Computed values

- anatase (TiO<sub>2</sub>), yttrium-aluminum pair (YTi–AlTi), energetically preferred configuration in each charge state: HSE06 (remark: an unsure charge correction; its two charges lie on unlike sites or axes; it may have changed its form; not checked against measurements) CTL (0/-2) referenced to the valence band edge, +2% in-plane biaxial strain on (001) 1.203 eV